Computed values

| crystal | space group | case | functional | remark | result | measured |
|---|---|---|---|---|---|---|
| TiMoCo10 | R-3 | - | SevenNet-l3i5 (machine-learned potential) | - | c44 59.73 GPa; Voigt-Reuss-Hill Poisson ratio ν_VRH 0.346; speed of sound (longitudinal, polycrystalline) 5.651 km s⁻¹; S-wave velocity of the polycrystalline material 2.741 km s⁻¹; Debye temperature derived from elastic moduli 407.4 K | - |
| FeNi4Zn2Sn | P4/mmm | - | MACE-MPA-0 (machine-learned potential) | not the ground state; doubtful: it relaxed to a cell whose proportions differ from the given one's by over 8% | c44 86.35 GPa; Voigt-Reuss-Hill Poisson ratio ν_VRH 0.349; speed of sound (longitudinal, polycrystalline) 4.921 km s⁻¹; S-wave velocity of the polycrystalline material 2.369 km s⁻¹; Debye temperature derived from elastic moduli 337.7 K | - |
| ordered In0.6Ga0.4Sb | I-4m2 | - | PBEsol | - | c44 30.32 GPa; Voigt-Reuss-Hill Poisson ratio ν_VRH 0.281; H_V (empirical estimate) 3.535 GPa; speed of sound (longitudinal, polycrystalline) 3.692 km s⁻¹; S-wave velocity of the polycrystalline material 2.037 km s⁻¹; Debye temperature derived from elastic moduli 212.5 K | - |
| PdRuF6 | P312 | - | MACE-MPA-0 (machine-learned potential) | - | c44 21.84 GPa; Voigt-Reuss-Hill Poisson ratio ν_VRH 0.301; speed of sound (longitudinal, polycrystalline) 3.761 km s⁻¹; S-wave velocity of the polycrystalline material 2.006 km s⁻¹; Debye temperature derived from elastic moduli 277.6 K | - |
| Pb7S5Se2 | R-3m | - | PET-OMat-S (machine-learned potential) | - | c44 39.53 GPa; Voigt-Reuss-Hill Poisson ratio ν_VRH 0.276; speed of sound (longitudinal, polycrystalline) 3.292 km s⁻¹; S-wave velocity of the polycrystalline material 1.831 km s⁻¹; Debye temperature derived from elastic moduli 200.2 K | - |
| Ga6InP6Sb | R3m | - | PET-OMat-S (machine-learned potential) | - | c44 34.83 GPa; Voigt-Reuss-Hill Poisson ratio ν_VRH 0.252; H_V (empirical estimate) 5.848 GPa; speed of sound (longitudinal, polycrystalline) 5.173 km s⁻¹; S-wave velocity of the polycrystalline material 2.979 km s⁻¹; Debye temperature derived from elastic moduli 347.1 K | - |
| In4GaN5 | I4/m | - | MACE-MPA-0 (machine-learned potential) | - | c44 115.8 GPa; Voigt-Reuss-Hill Poisson ratio ν_VRH 0.268; speed of sound (longitudinal, polycrystalline) 6.126 km s⁻¹; S-wave velocity of the polycrystalline material 3.449 km s⁻¹; Debye temperature derived from elastic moduli 494.3 K | - |
| LiRhSi2O6 | R3 | - | CHGNet 0.3.0 (machine-learned potential) | - | c44 78.38 GPa; Voigt-Reuss-Hill Poisson ratio ν_VRH 0.297; speed of sound (longitudinal, polycrystalline) 7.758 km s⁻¹; S-wave velocity of the polycrystalline material 4.172 km s⁻¹; Debye temperature derived from elastic moduli 676.6 K | - |
| Y4Ni2ZnGa | R-3m | - | PET-OMat-S (machine-learned potential) | - | c44 25.57 GPa; Voigt-Reuss-Hill Poisson ratio ν_VRH 0.341; speed of sound (longitudinal, polycrystalline) 4.182 km s⁻¹; S-wave velocity of the polycrystalline material 2.054 km s⁻¹; Debye temperature derived from elastic moduli 248.6 K | - |
| ordered Ca3Si0.5Ge0.5O | P4/mmm | - | PBEsol | - | c44 53.32 GPa; Voigt-Reuss-Hill Poisson ratio ν_VRH 0.173; speed of sound (longitudinal, polycrystalline) 6.674 km s⁻¹; S-wave velocity of the polycrystalline material 4.196 km s⁻¹; Debye temperature derived from elastic moduli 504.3 K | - |
| CsCuF3 | P4/mbm | - | PBEsol | doubtful | c44 24.23 GPa; Voigt-Reuss-Hill Poisson ratio ν_VRH 0.258; speed of sound (longitudinal, polycrystalline) 3.334 km s⁻¹; S-wave velocity of the polycrystalline material 1.903 km s⁻¹; Debye temperature derived from elastic moduli 248.6 K | - |
| B7P4Sb3 | R3m | - | MACE-MPA-0 (machine-learned potential) | - | c44 56.58 GPa; Voigt-Reuss-Hill Poisson ratio ν_VRH 0.311; H_V (empirical estimate) 8.903 GPa; speed of sound (longitudinal, polycrystalline) 6.847 km s⁻¹; S-wave velocity of the polycrystalline material 3.587 km s⁻¹; Debye temperature derived from elastic moduli 488.5 K | - |
| PtCu5Al4 | P3m1 | - | SevenNet-l3i5 (machine-learned potential) | - | c44 37.15 GPa; Voigt-Reuss-Hill Poisson ratio ν_VRH 0.359; speed of sound (longitudinal, polycrystalline) 4.893 km s⁻¹; S-wave velocity of the polycrystalline material 2.292 km s⁻¹; Debye temperature derived from elastic moduli 320.1 K | - |
| B1 InAs | - | in the unit cell of InP | PBEsol | - | c44 19.35 GPa; Voigt-Reuss-Hill Poisson ratio ν_VRH 0.349; speed of sound (longitudinal, polycrystalline) 4.688 km s⁻¹; S-wave velocity of the polycrystalline material 2.260 km s⁻¹; Debye temperature derived from elastic moduli 277.4 K | unstrained InAs (F-43m): Poisson's ratio = 0.3, longitudinal speed of sound = 4.35 km/s, transverse speed of sound = 2.35 km/s, Debye temperature = 249 K (bulk value) |
| ZrIr2Pt | P4/mmm | - | PET-OMAD-S (machine-learned potential) | - | c44 178.0 GPa; Voigt-Reuss-Hill Poisson ratio ν_VRH 0.257; speed of sound (longitudinal, polycrystalline) 5.041 km s⁻¹; S-wave velocity of the polycrystalline material 2.885 km s⁻¹; Debye temperature derived from elastic moduli 383.9 K | - |
| ordered Hf0.4Zr0.4Ti0.2S2 | R3m | - | MACE-MPA-0 (machine-learned potential) | - | c44 27.88 GPa; Voigt-Reuss-Hill Poisson ratio ν_VRH 0.244; speed of sound (longitudinal, polycrystalline) 5.413 km s⁻¹; S-wave velocity of the polycrystalline material 3.148 km s⁻¹; Debye temperature derived from elastic moduli 397.1 K | - |
| MoFeIrGe | R3m | - | PET-OMat-S (machine-learned potential) | - | c44 63.93 GPa; Voigt-Reuss-Hill Poisson ratio ν_VRH 0.338; speed of sound (longitudinal, polycrystalline) 4.814 km s⁻¹; S-wave velocity of the polycrystalline material 2.381 km s⁻¹; Debye temperature derived from elastic moduli 329.9 K | - |
| V5C3P2 | R-3m | - | PET-OMAD-S (machine-learned potential) | - | c44 204.7 GPa; Voigt-Reuss-Hill Poisson ratio ν_VRH 0.255; speed of sound (longitudinal, polycrystalline) 8.546 km s⁻¹; S-wave velocity of the polycrystalline material 4.899 km s⁻¹; Debye temperature derived from elastic moduli 743.4 K | - |
| ordered InAs0.875Sb0.125 | R3 | - | SevenNet-0 (machine-learned potential) | - | c44 17.98 GPa; Voigt-Reuss-Hill Poisson ratio ν_VRH 0.346; speed of sound (longitudinal, polycrystalline) 3.346 km s⁻¹; S-wave velocity of the polycrystalline material 1.622 km s⁻¹; Debye temperature derived from elastic moduli 179.3 K | - |
| LuPt2Al2 | P4/nmm | - | SevenNet-0 (machine-learned potential) | - | c44 13.35 GPa; Voigt-Reuss-Hill Poisson ratio ν_VRH 0.455 | - |
| Ti2Cu2WRu3 | P4mm | in the unit cell of Ta2Ti2WRu3 | r²SCAN | - | c44 69.32 GPa; Voigt-Reuss-Hill Poisson ratio ν_VRH 0.217; speed of sound (longitudinal, polycrystalline) 4.167 km s⁻¹; S-wave velocity of the polycrystalline material 2.505 km s⁻¹; Debye temperature derived from elastic moduli 331.2 K | - |
| Ti2PtPdGa2 | P-6m2 | - | SevenNet-l3i5 (machine-learned potential) | - | c44 20.98 GPa; Voigt-Reuss-Hill Poisson ratio ν_VRH 0.420; speed of sound (longitudinal, polycrystalline) 4.493 km s⁻¹; S-wave velocity of the polycrystalline material 1.664 km s⁻¹; Debye temperature derived from elastic moduli 225.5 K | - |
| ZnAl2GeO6 | R3 | - | SevenNet-l3i5+D3(BJ) (machine-learned potential) | - | c44 88.55 GPa; Voigt-Reuss-Hill Poisson ratio ν_VRH 0.282; speed of sound (longitudinal, polycrystalline) 8.193 km s⁻¹; S-wave velocity of the polycrystalline material 4.516 km s⁻¹; Debye temperature derived from elastic moduli 713.8 K | - |
| CaMnCl6 | R-3 | - | LDA | - | c44 22.35 GPa; largest local magnetic moment (spin contribution) 2.619 Bohr magnetons; Voigt-Reuss-Hill Poisson ratio ν_VRH 0.324; speed of sound (longitudinal, polycrystalline) 4.652 km s⁻¹; S-wave velocity of the polycrystalline material 2.372 km s⁻¹; Debye temperature derived from elastic moduli 285.1 K | - |
| NiCo2Pd | P3m1 | - | PET-OMat-S (machine-learned potential) | - | c44 64.76 GPa; Voigt-Reuss-Hill Poisson ratio ν_VRH 0.308; speed of sound (longitudinal, polycrystalline) 5.493 km s⁻¹; S-wave velocity of the polycrystalline material 2.894 km s⁻¹; Debye temperature derived from elastic moduli 419.3 K | - |
| Fe5Mn3 | I4/mmm | - | MEAM (force field) | - | c44 108.5 GPa; Voigt-Reuss-Hill Poisson ratio ν_VRH 0.287; speed of sound (longitudinal, polycrystalline) 5.754 km s⁻¹; S-wave velocity of the polycrystalline material 3.146 km s⁻¹; Debye temperature derived from elastic moduli 457.4 K | - |
| SrSnHf2O6 | R3 | - | MACE-MPA-0 (machine-learned potential) | - | c44 23.67 GPa; Voigt-Reuss-Hill Poisson ratio ν_VRH 0.288; speed of sound (longitudinal, polycrystalline) 3.624 km s⁻¹; S-wave velocity of the polycrystalline material 1.977 km s⁻¹; Debye temperature derived from elastic moduli 260.5 K | - |
| GeSi11 | P31m | - | PET-OMAD-S (machine-learned potential) | - | c44 40.23 GPa; Voigt-Reuss-Hill Poisson ratio ν_VRH 0.256; H_V (empirical estimate) 7.351 GPa; speed of sound (longitudinal, polycrystalline) 7.537 km s⁻¹; S-wave velocity of the polycrystalline material 4.317 km s⁻¹; Debye temperature derived from elastic moduli 524.2 K | - |
| Li2CP2 | I4/mmm | - | MACE-MPA-0 (machine-learned potential) | doubtful: it relaxed to a cell whose proportions differ from the given one's by over 8% | c44 3.84 GPa; Voigt-Reuss-Hill Poisson ratio ν_VRH 0.437; speed of sound (longitudinal, polycrystalline) 4.427 km s⁻¹; S-wave velocity of the polycrystalline material 1.482 km s⁻¹; Debye temperature derived from elastic moduli 175.7 K | - |
| RbPtO6I | P312 | in the unit cell of KPtO6I | MACE-MPA-0 (machine-learned potential) | - | c44 17.24 GPa; Voigt-Reuss-Hill Poisson ratio ν_VRH 0.316; speed of sound (longitudinal, polycrystalline) 3.963 km s⁻¹; S-wave velocity of the polycrystalline material 2.056 km s⁻¹; Debye temperature derived from elastic moduli 270.7 K | - |
| AgCuF6 | P312 | - | PET-MAD-S 1.6 (machine-learned potential) | - | c44 20.83 GPa; Voigt-Reuss-Hill Poisson ratio ν_VRH 0.354; speed of sound (longitudinal, polycrystalline) 4.470 km s⁻¹; S-wave velocity of the polycrystalline material 2.127 km s⁻¹; Debye temperature derived from elastic moduli 310.0 K | - |
| MnGe2 | I4/mmm | - | r²SCAN | doubtful | c44 39.57 GPa; Voigt-Reuss-Hill Poisson ratio ν_VRH 0.156; speed of sound (longitudinal, polycrystalline) 3.747 km s⁻¹; S-wave velocity of the polycrystalline material 2.393 km s⁻¹; Debye temperature derived from elastic moduli 313.1 K | - |